First-principles data

derived from r2SCAN and from the RPA on formation and cohesion (on PBEsol's orbitals) run on tetragonal LaScAl₂ (P4/mmm) finished: formation energy difference (RPA − DFT) = 0.01 eV/atom
derived from r2SCAN and from the RPA on formation and cohesion (on PBEsol's orbitals) run on TiRuP (P-62m) finished: formation energy difference (RPA − DFT) = 0.07 eV/atom